Computed values

a-InGaZnO4 (cooling rate 270 K/ps), H atom (neighbours Ga at 1.57 Å (which has 3 O), Ga at 2.03 Å (4 O); nearest O at 2.39 and 2.60 Å) at interstitial H (charge -1; as H on metal; nearest metals Ga at 1.6 Å, Ga at 2.0 Å, In at 2.6 Å, Zn at 3.5 Å and Zn at 3.5 Å) / LAK on r²SCAN geometries (remark: such values missed their lab check, which had only other elements; a learned potential made the glass; usually not the lowest form at this charge) / quadrupole coupling C_Q of ²H 0.080 MHz / field-gradient asymmetry η 0.25
amorphous silicon oxycarbide with 9% C and no H (modelled as Si42C10O64), reaction Si-O + NH3 → Si-NH2 + H-O of one molecule with one Si-O bond, at one 1.66 Å bond picked as typical, with the attacked Si bonded to 3 O and 1 C, and the leaving O to 2 Si at an angle of 129° to the bond, with the molecule beside it, before it reacts / r²SCAN+rVV10 (remark: the glass is a bond-switching model; other bonds change too) / Bader charge of the attacked Si 3.15 e / Bader charge of the leaving O -1.63 e / Bader charge of the molecule's N -1.28 e / Bader charge of the transferred H 0.44 e